* CCdN2 (space group R-3m, no. 166), Mo(Cd) center, 1 in 8: DFT-r2SCAN substitution energy 1.7 eV
* Ge3La2Rh4Sc (space group C222, no. 21), As(Ge) center (5-fold site), 1 in 9: MACE-MPA-0 (machine-learned potential) substitution energy -0.3 eV
* C5Hf4Nb (space group I4/m, no. 87), (100)-oriented surface, 10.8 Å film: DFT-PBEsol surface energy 2.6 J/m^2
* SiP2O7 (space group P21/c), neutral O vacancy (site 2 of 4), 40-atom cell, from the pure elements: r2SCAN+D3(BJ)-ATM formation energy E_f 4.8 eV
* CsF3Na2 (space group Immm, no. 71): DFT-PBEsol cell volume per atom 17 A^3/atom
* Au3Ge2 (space group P-1, no. 2), (100)-oriented surface, 14.7 Å film: DFT-r2SCAN vacuum work function 4.8 eV
* CdZn7O8 (space group P3m1), neutral Zn vacancy (site 6 of 7), 64-atom cell, from the pure elements: DFT-r2SCAN formation energy E_f 6.0 eV
* BaIr4La8 (space group P-1, no. 2): BEEF-vdW electronic density of states near the Fermi level (within about 0.4 eV) 0.958 states/eV per atom
* IrRh3 (space group Pmmm, no. 47): DFT-HSE06 electronic density of states near the Fermi level (within about 0.4 eV) 0.892 states/eV per atom
* RhCoAl2 (space group Fm-3m), Ga substituting for Co, 1 in 8: HISS electronic density of states near the Fermi level (within about 0.4 eV) 0.285 states/eV per atom
* V2HfTa2C5 (space group R3m): r2SCAN+SOC electronic density of states near the Fermi level (within about 0.4 eV) 0.351 states/eV per atom
* Al2Cu4Y (space group I4/mmm, no. 139), (101)-oriented surface, 7.9 Å film: r2SCAN+SOC vacuum work function 4.8 eV
* BaF6Ti (space group R-3m, no. 166), (11-20)-oriented surface, 11.1 Å film: vdW-DF3-opt2 electron affinity χ 4.8 eV
* BaCs2Sn2Te4 (space group C2/m, no. 12), Sn(Te)^× center (7-fold site), 27-atom cell: TASK M_tot per cell 2 μB, maximum atom-resolved spin moment 0.749 μB
* ordered InSe0.25S0.75 (space group P1, no. 1): HSE06+D3 (remark: doubtful: it relaxed to a cell whose proportions differ from the given one's by over 8%) cell volume per atom 26 A^3/atom
* B12Zr (space group Fm-3m, no. 225), (001)-oriented surface, 3.7 Å film: DFT-PBEsol electronic density of states near the Fermi level (within about 0.2 eV) 0.496 states/eV per atom
* Au2In3Sn (space group P-4m2), neutral In vacancy (site 3 of 3), 24-atom cell, from the pure elements: DFT-HSE06 (remark: doubtful: it includes the strain energy of another functional's geometry) formation energy E_f 0.9 eV
* BrClCsF (space group P63mc, no. 186): DFT-PBEsol cell volume per atom 38 A^3/atom
* AlAuHf (space group F-43m, no. 216), Al(Au)^× center, 48-atom cell: DFT-r2SCAN (remark: doubtful: the moment doesn't fit the electron count, so bands are partly filled on this k-mesh) M_tot per cell 1.249 μB, maximum atom-resolved spin moment 0.080 μB
* Th5Pb4 (space group P63/mcm): DFT-HSE06 electronic density of states near the Fermi level (within about 0.4 eV) 0.601 states/eV per atom
* V2Pd5 (space group C2/c), (001) surface, 10.5 Å film: DFT-PBEsol electronic density of states near the Fermi level (within about 0.2 eV) 1.046 states/eV per atom, near-E_F spin polarization 13.88 %, maximum atom-resolved spin moment 1.253 μB
* ordered Mg0.5Zn0.5O (space group P-4m2, no. 115), (100)-oriented surface, 11.3 Å film: DFT-HSE06 mean nearest-neighbor separation 1.934 angstrom, z_max − z_min of the slab's atomic positions 9.694 angstrom, smallest interatomic separation 1.860 angstrom
* LaIrAl2 (space group Cmcm), (001) surface, 11.0 Å film: DFT-r2SCAN electronic density of states near the Fermi level (within about 0.2 eV) 0.567 states/eV per atom
* As2Ga7P4Sb (space group Cm, no. 8), v(Ga)^× center (site 7 of 7), 42-atom cell: HSE12 (remark: doubtful: the moment doesn't fit the electron count, so bands are partly filled on this k-mesh) calculated largest eigenvalue gap in the neighborhood of the Fermi level 0.531 eV, calculated E_gap (HOMO-LUMO) 0.000 eV, M_tot per cell 1.5 μB, maximum atom-resolved spin moment 0.332 μB